When TiV2O6 (Cm) is calculated with Boltzmann equation in the hybrid HSE06 (remark: without scattering by spins), the κ<sub>ph</sub> anisotropy ratio (max/min, 300 K, HSE06-BTE) is 1.72, the LTC in the most thermally resistive direction at 300 K from the phonon Boltzmann equation at the HSE06 level is 5.75 W/m·K and the HSE06 lattice thermal conductivity κ<sub>lat</sub> at 300 K, averaged over x, y and z is 8.24 W/m·K.
We ran Boltzmann equation in the hybrid HSE06 on yttrium indium telluride (Y<sub>3</sub>InTe<sub>2</sub>) (Immm, No. 71) (remark: without scattering by electrons; metallic, and in good metals electrons carry most of the heat; the lattice part leaves out scattering by electrons, so may be too high) and found that its κ<sub>ph</sub> anisotropy ratio (max/min, 300 K, HSE06-BTE) is 1.83, its HSE06 lattice thermal conductivity along the least conductive direction at 300 K is 10.61 W/m·K and its average lattice thermal conductivity at 300 K from the Boltzmann transport equation (HSE06) is 13.62 W/m·K.
We ran Boltzmann equation in the hybrid HSE06 on copper scandium oxide (Cu<sub>3</sub>ScO<sub>6</sub>) (Cmmm, No. 65) (remark: without scattering by spins, k-mesh untested) and found that its κ<sub>ph</sub> anisotropy ratio (max/min, 300 K, HSE06-BTE) is 1.14, its LTC in the most thermally resistive direction at 300 K from the phonon Boltzmann equation at the HSE06 level is 9.89 W/m·K and its HSE06 lattice thermal conductivity κ<sub>lat</sub> at 300 K, averaged over x, y and z is 10.69 W/m·K.